Calculated properties

At the DFT (r2SCAN) level, H_i in a-In-Ga-Zn-O (In:Ga:Zn = 5:1:3) (168-atom supercell, sample 3, E_F at the CBM, referenced to ½H2) (remark: a learned potential made the glass; the activation energy is too high, to judge by measurements) shows a formation plus migration energy for long-range diffusion, from the lowest-energy site, charge state +1 of -0.19 eV.
At the DFT (r2SCAN) level, interstitial H in amorphous In-Ga oxide (In:Ga = 3:1) (180-atom sample no. 1, Fermi level at the conduction band minimum, against ½H2) (remark: a learned potential made the glass; the activation energy is too high, to judge by measurements) shows a formation plus migration energy for long-range diffusion, from the lowest-energy site, charge state +1 of -0.25 eV.
According to hybrid DFT (HSE06), O vacancy in amorphous In–Ga–Zn–O with a cation ratio In:Ga:Zn of 2:1:1 (171-atom supercell, sample 8, E_F at the CBM, referenced to ½O2) (remark: a learned potential made the glass; not checked against measurements) has a formation plus migration energy for long-range diffusion, from the lowest-energy site, charge state +2 of 3.27 eV.
According to HISS, interstitial H in amorphous In-Ga-Zn oxide (In:Ga:Zn = 1:1:2) (162-atom sample no. 1, Fermi level at the conduction band minimum, against ½H2) (remark: a learned potential made the glass; the activation energy is too high, to judge by measurements) has a formation plus migration energy for long-range diffusion, from the lowest-energy site, charge state +1 of 0.70 eV.
At the DD-PBE0 level, H_i in a-In-Ga-Zn-O (In:Ga:Zn = 3:2:1) (174-atom supercell, sample 4, E_F at the CBM, referenced to ½H2) (remark: a learned potential made the glass; the activation energy is too high, to judge by measurements) shows a formation plus migration energy for long-range diffusion, from the lowest-energy site, charge state +1 of 0.37 eV.
According to DFT (r2SCAN), interstitial H in amorphous In-Ga oxide (In:Ga = 1:1) (180-atom sample no. 2, Fermi level at the conduction band minimum, against ½H2) (remark: a learned potential made the glass; the activation energy is too high, to judge by measurements) has a formation plus migration energy for long-range diffusion, from the lowest-energy site, charge state +1 of 0.11 eV.
At the HSE06 (relaxed in HSE06) level, an O vacancy in amorphous In-Zn oxide (In:Zn = 1:2) (156-atom sample no. 5, Fermi level at the conduction band minimum, against ½O2) (remark: a learned potential made the glass; not checked against measurements; the highest saddle's energy is only estimated) shows a formation plus migration energy for long-range diffusion, from the lowest-energy site, charge state +2 of 3.12 eV.
At the DFT (r2SCAN) level, H at an interstitial site in a-InGaZnO4 (168-atom supercell, sample 3, E_F at the CBM, referenced to ½H2) (remark: a learned potential made the glass; the activation energy is too high, to judge by measurements) shows a formation plus migration energy for long-range diffusion, from the lowest-energy site, charge state +1 of 0.07 eV.
According to DD-PBE0, hydrogen interstitial (H_i) in amorphous Ga-Zn oxide with Ga:Zn = 1:1 (162-atom supercell, sample 3, E_F at the CBM, referenced to ½H2) (remark: a learned potential made the glass; the activation energy is too high, to judge by measurements; the highest saddle's energy is only estimated) has a formation plus migration energy for long-range diffusion, from the lowest-energy site, charge state +1 of 1.44 eV.
According to hybrid DFT (HSE06), H_i in a-In-Ga-Zn-O (In:Ga:Zn = 5:1:6) (162-atom supercell, sample 2, E_F at the CBM, referenced to ½H2) (remark: a learned potential made the glass; the activation energy is too high, to judge by measurements) has a formation plus migration energy for long-range diffusion, from the lowest-energy site, charge state +1 of -0.09 eV.
At the HISS level, hydrogen interstitial (H_i) in amorphous In-Zn oxide with In:Zn = 1:3 (153-atom supercell, sample 6, E_F at the CBM, referenced to ½H2) (remark: a learned potential made the glass; the activation energy is too high, to judge by measurements; the highest saddle's energy is only estimated) shows a formation plus migration energy for long-range diffusion, from the lowest-energy site, charge state +1 of 0.40 eV.
At the HSE06 (relaxed in HSE06) level, interstitial H in amorphous In-Ga-Zn oxide (In:Ga:Zn = 3:1:1) (168-atom sample no. 7, Fermi level at the conduction band minimum, against ½H2) (remark: a learned potential made the glass; the activation energy is too high, to judge by measurements) shows a formation plus migration energy for long-range diffusion, from the lowest-energy site, charge state +1 of -0.15 eV.
According to HSE06 (relaxed in HSE06), interstitial H in amorphous In-Ga-Zn oxide (In:Ga:Zn = 2:3:1) (mean over samples, Fermi level at the conduction band minimum, against ½H2) (remark: a learned potential made the glass; the activation energy is too high, to judge by measurements) has a formation plus migration energy for long-range diffusion, from the lowest-energy site, charge state +1 of 0.44 eV.
At the DD-PBE0 level, oxygen vacancy in amorphous gallium–zinc oxide (Ga:Zn atomic ratio 5:1) (174-atom supercell, sample 1, E_F at the CBM, referenced to ½O2) (remark: a learned potential made the glass; not checked against measurements; corrected for the glass's own relaxation; a lower path may be missing) shows a formation plus migration energy for long-range diffusion, from the lowest-energy site, charge state +2 of 6.37 eV.
At the HISS level, an O vacancy in amorphous In-Ga-Zn oxide (In:Ga:Zn = 4:2:3) (168-atom sample no. 6, Fermi level at the conduction band minimum, against ½O2) (remark: a learned potential made the glass; not checked against measurements; corrected for the glass's own relaxation) shows a formation plus migration energy for long-range diffusion, from the lowest-energy site, charge state +2 of 4.13 eV.
At the DFT (r2SCAN) level, H at an interstitial site in a-In2O3 (180-atom supercell, sample 4, E_F at the CBM, referenced to ½H2) (remark: a learned potential made the glass; the activation energy is too high, to judge by measurements) shows a formation plus migration energy for long-range diffusion, from the lowest-energy site, charge state +1 of -0.45 eV.